Simulation summary

gaseous ScOCl, name: chlorooxoscandium by G0W0@ωB97X-D3(BJ)//ωB97X-D3(BJ) (remark: not checked against measurements) → binding energy of occupied level 1 (counted from the highest, with levels of like energy grouped) 10.3 eV, binding energy of occupied level 2 (counted from the highest, with levels of like energy grouped) 10.8 eV, binding energy of occupied level 3 (counted from the highest, with levels of like energy grouped) 10.9 eV, binding energy of occupied level 4 (counted from the highest, with levels of like energy grouped) 11.3 eV, binding energy of occupied level 5 (counted from the highest, with levels of like energy grouped) 12.0 eV, binding energy of occupied level 6 (counted from the highest, with levels of like energy grouped) 23.3 eV